Task: estimate the GGA-PBE result for GaTaC2 (P63mc).
Answer: effective mass of electrons 0.42 m₀

Q: What does PET-MAD-S 1.6 (machine-learned potential) give for Nb2Ta3C5 (C2/m)?
A: The incompressibility is 238 GPa.

Q: What does GGA-PBE give for MnNi₂P (Fm3̄m, no. 225)?
A: The average volume per atom is 11.5 A^3/atom.

Task: estimate the DFT-LDA result for PdPTe (Cm, no. 8) (uniaxial strain ε = -1% along [100]).
Answer: calculated bandgap energy 0.00 eV

Task: estimate the PET-OMat-S+D3(BJ) (machine-learned potential) result for ordered AlTe₀.₂₅Se₀.₃₇₅S₀.₃₇₅ (P3m1, no. 156) (at the lattice parameters of Ga₈Te₂Se₃S₃) (remark: without LO-TO splitting).
Answer: top zone-centre optical mode 455 cm-1

Task: estimate the TPSS result for CuO (Fm-3m).
Answer: density of states N(E) averaged over approximately EF ± 0.4 eV 0.765 states/eV per atom

Task: estimate the r²SCAN result for Sr2CoWO6 (Fm-3m) (at 2 GPa).
Answer: calculated bandgap energy 0.00 eV

Task: estimate the GGA-PBE result for Mg₃Cd₄S₂Se₅ (R3m, no. 160).
Answer: calculated bandgap energy 0.89 eV